Calculated properties

Mn3Rh, (111) film, about 8 Å thick, with Ir for the outermost Mn / hybrid DFT (HSE06) / WF: 5.18 eV
hafnium tantalum silicide (HfTaSi), (001) thin film, ca. 7 Å thick, in the ordered crystal's own setting, outermost Hf sites occupied by Nb / TM / WF: 3.80 eV
zirconium niobium aluminum carbide (ZrNb3Al2C2) in P3m1, (11-20) slab, 7.8 Å slab / r2SCAN+rVV10 / WF: 3.37 eV
tin mercury sulfide (SnHg3S4) in I-42m, (1 0 0) slab, 9.0 Å slab / optB88-vdW / WF: 4.03 eV
Ba-Ag-Zn compound Ba5AgZn4 in P4/mmm, (1 1 0) slab, 11.3 Å slab / optB88-vdW / WF: 1.08 eV
Mn-Fe-Ni compound Mn2Fe4Ni in R-3m, (11-20) slab, 4.8 Å slab / DFT (r2SCAN) (remark: doubtful) / WF: 3.83 eV
yttrium gold selenide (Y6AuSe5) in C2/m, (0 1 0) slab, 6.1 Å slab / DFT (PBEsol) / WF: 3.03 eV
Sr-Rh-Ga compound SrRh2Ga2 in I4/mmm, (1 0 0) slab, 8.6 Å slab / DFT (LDA) (remark: doubtful) / WF: 3.93 eV
Sc2CuSe in Cmcm, (010) surface, 10.5 Å film / DFT (PBEsol) / WF: 3.68 eV
Y-Pd-Ga compound YPd2Ga in Pnma, (1 0 0) slab, 10.9 Å slab / WC / WF: 4.39 eV
Ti2Fe in I4/mmm, (101) surface, 8.4 Å film / DFT (PBEsol) / WF: 3.28 eV
Co-Ni compound Co2Ni, (001) thin film, slab thickness ca. 10 Å, Miller indices {100} referred to the underlying cubic lattice / DFT (r2SCAN) / WF: 4.53 eV